When Co1 La1 Ni1 P2 [I-4m2, tetragonal] (+1% biaxial strain in the (001) plane) is calculated with DFT-r2SCAN, the lattice parameter along the a axis is 3.845 angstrom, the density is 6.516 g cm⁻³, the average nearest-neighbour interatomic distance is 2.425 angstrom, the shortest La–neighbor distance in the first coordination shell is 3.148 angstrom and the distance from La to its farthest first-shell neighbor is 3.351 angstrom.